Simulation summary

compound  symmetry  functional  remark  shortest interatomic distance [Å]
Ru4Ni3  C2/m  r2SCAN  -  2.523
CsMgInAs2  C2/m  r2SCAN  -  2.633
Sc3Hf2ZrN6  C2/m  r2SCAN  -  2.239
LaAg5Zn7  C2  PBEsol  -  2.555
Sr3In2As4  C2/m  HSE06  -  2.584
Cd4S3Te  Cm  HSE06  -  2.543
LiVSi2O6  C2/c  r2SCAN  -  1.599
Sc2CoSiGe  C2/m  r2SCAN  -  2.252
SnTaNbO6  Cm  HSE06  -  1.753
Ca3RhSn3  C2/m  r2SCAN  -  2.636
Sc2Ga3AlN6  C2/m  HSE06  -  2.034
In2GaAlS6  C2/c  HSE06  -  2.261
ScAgTe2  P2/m  HSE06  -  2.757
In2PAs  Cm  HSE06  -  2.556
Ca3Au4Ge2  C2/m  r2SCAN  -  2.568
Ta3V2C5  C2/m  r2SCAN  -  2.074
DyAsO4  I41/amd  PBEsol  doubtful  1.698
CoRhAs2  P21/m  r2SCAN  -  2.282
RbLiCdS2  C2/m  HSE06  -  2.455
VTaO4  P2_1/c  HSE06  -  1.964
Mg5Pt2  C2/c  r2SCAN  -  2.659
LaSbO4 (lanthanum orthoantimonate)  C2/c  HSE06  -  1.916
W2Mo9  C2/m  r2SCAN  -  2.732
Sr3Si2As4  C2/c  r2SCAN  -  2.331
Au5Sn2Sb2  C2/m  PBEsol  -  2.767
Si5CGe4  Cm  PBEsol  -  2.017
Ca2Zn3In  Cm  r2SCAN  -  2.614
FeIr4Rh3  C2/m  r2SCAN  -  2.651
Ba3Zn4Ge2  C2/m  r2SCAN  -  2.540
NbO2  P21/c  r2SCAN  -  1.923
Zn2WO4  C2/c  r2SCAN  -  1.779
Zr3Ga7  C2/m  r2SCAN  -  2.730